Simulation summary

Rh5Sc6Ge in Immm, no. 71, neutral rhodium monovacancy (site 3 of 3), 24-atom cell by r2SCAN+D3(BJ) → mean density of states in a window of roughly ±0.4 eV centred on E_F 0.501 states/eV per atom
ordered ZnSe0.4Te0.6 (100) in Imm2, no. 44, 4.2 Å film by r2SCAN meta-GGA → electron affinity 2.90 eV
Y6CSe3S2 (010) in C2/m, no. 12, 5.8 Å film by r2SCAN meta-GGA → surface energy 1.01 J/m^2
Pd5Ag in P4/mmm by MS1 → mean density of states in a window of roughly ±0.2 eV centred on E_F 1.526 states/eV per atom